Compound, Space group, Case, Functional, Remark, Result, experimental value
orthorhombic ScHfRu2, "Immm, no. 71", -, PBEsol, -, DOS within ~0.4 eV of EF 0.546 states/eV per atom; frequency of the highest optical mode at Γ in the computed cell 271.9 cm-1, -
orthorhombic Mg2PtO4, "Cmmm, no. 65", -, TASK, -, theoretical minimum direct band gap 2.756 eV, -
MgAuZn2Se4, I-42m, -, r²SCAN+SOC, -, DOS within ~0.2 eV of EF 0.612 states/eV per atom, -
tetragonal CaRu2Al3, "P4/mmm, no. 123", -, r2SCAN, -, lowest ω_opt(Γ) (< 0 if imaginary) 99.86 cm-1, -
γ-CuTi-type TiAg, -, +1.6% uniaxial strain parallel to [110], MACE-MPA-0 (machine-learned potential), -, strain energy 0.747 meV per atom; uniaxial stress (tension positive) 0.882 GPa, -
orthorhombic PbHg4Se5, "Imm2, no. 44", using the PbHg4S5 cell parameters, PBEsol, "doubtful: a control may not isolate what it is meant to, or may not be quite as described", theoretical band gap 0.59 eV, -
trigonal BaH2CdO2Cl2, "P3m1, no. 156", -, PBEsol, -, formation energy from the elements -1.59 eV/atom, -
rhombohedral AlRhF6, "R-3, no. 148", -, r2SCAN, -, frequency of the highest optical mode at Γ in the computed cell 658.1 cm-1; energy relative to the composition-weighted average of RhF3 and AlF3 in their R-3c forms 39.44 meV per atom, -
monoclinic NaO2Cl, "C2/c, no. 15", -, PBEsol, -, formation energy from the elements -0.71 eV/atom, formation enthalpy = -303.7 kJ/mol (single crystal)
corundum-type V2O3, "R-3c, no. 167", -, r²SCAN+rVV10, -, DOS within ~0.4 eV of EF 0.487 states/eV per atom; spin polarization near EF 98.93 %; max. atomic spin moment ms 1.653 μ_B, ordered moment = 1.2 μB (for V)
Zr2PdAu, Fm-3m, -, TM, -, DOS within ~0.2 eV of EF 1.182 states/eV per atom; mean magnitude of the group velocity on the Fermi surface 3.956 10⁵ m/s, -
Zn3N2, C2/m, -, PBEsol, -, DOS within ~0.4 eV of EF 0.033 states/eV per atom, -